DFT (PBEsol) gives orthorhombic Sc₇Ru₂Te₂ in Imm2, #44 (temperature: 300) a four-phonon scattering fraction for heat-carrying phonons at 300 K (BTE, PBEsol) of 6.4 % and a phonon mean free path at 50% cumulative lattice thermal conductivity at 300 K (BTE, PBEsol) of 36.4 nm.
DFT (PBEsol) gives orthorhombic Zr₃RhO in Cmcm, #63 (temperature: 300) a four-phonon scattering fraction for heat-carrying phonons at 300 K (BTE, PBEsol) of 5.0 % and a phonon mean free path at 50% cumulative lattice thermal conductivity at 300 K (BTE, PBEsol) of 39.9 nm.
DFT (PBEsol) gives tetragonal CuIn₂PSe₂ in I-4m2, #119 (temperature: 300) a four-phonon scattering fraction for heat-carrying phonons at 300 K (BTE, PBEsol) of 24.6 % and a phonon mean free path at 50% cumulative lattice thermal conductivity at 300 K (BTE, PBEsol) of 331.4 nm.
DFT (PBEsol) predicts that tetragonal HgSnAs₂ in I-42d, #122 (temperature: 300, grain: 20) has a four-phonon scattering fraction for heat-carrying phonons at 300 K (BTE, PBEsol) of 36.3 % and a phonon mean free path at 50% cumulative lattice thermal conductivity at 300 K (BTE, PBEsol) of 34.2 nm.